DFT results

formula & space group & functional & remark & net magnetic moment μ [μB/atom] \\
\hline
tetragonal MgCoPCl & I$\bar{4}$m2 & WC & not the ground state & 0.51 \\